According to r2SCAN+rVV10, a Ne interstitial in orthorhombic Hg₂BeTe₃ (Cmc2₁) has a Ne binding energy (one added atom) of -0.51 eV, a ΔV_rel(Ne_i) of 7.7 Å3 and a change in total magnetic moment of the cell on adding one Ne atom of 0.00 Bohr magnetons.
According to r2SCAN, a Ne interstitial in trigonal IrPt₂ (P-3m1) (remark: with the framework broken) has a Ne binding energy (one added atom) of -7.81 eV.
At the r2SCAN level, a Ne interstitial in hexagonal Nb₅N₆ (P6₃/mcm) shows a Ne binding energy (one added atom) of -2.44 eV, a ΔV_rel(Ne_i) of 5.8 Å3 and a change in total magnetic moment of the cell on adding one Ne atom of 0.00 Bohr magnetons.
According to r2SCAN, a Ne interstitial in hexagonal Sr₂Pt₇Ga₁₂ (P-6) (remark: with the framework broken) has a Ne binding energy (one added atom) of -2.06 eV.